Computed values

* product complex for the gas-phase protonolysis reaction WH2Cl4 + H2 → WH3Cl3 + HCl, singlet state: ωB97X-V Hirshfeld charge of the first reactant fragment -0.09 e
* product complex of the gas-phase protolysis MnCp2 + HCOOH → Mn(HCOO)Cp + CpH, sextet: ωB97X-D3(BJ) Hirshfeld charge of the first reactant fragment 0.29 e, spin density summed over the first reactant's atoms 4.86